DFT results

When the (010) surface of NaLiHgGe (P21/m) is calculated with r2SCAN+rVV10 (remark: perhaps lowered by a distortion), the surface energy is 0.6 J/m2.
When the (110) facet of SnNbMn2 (Fm-3m) is calculated with r2SCAN+rVV10, the surface energy is 1.6 J/m2.
When the (01-12) facet of RuFe (R-3m) is calculated with r²SCAN, the surface energy is 2.3 J/m2.
We ran r²SCAN on the (135) facet of W3Al2N6 (Cmcm) (remark: perhaps lowered by a distortion) and found that its surface energy is 2.3 J/m2.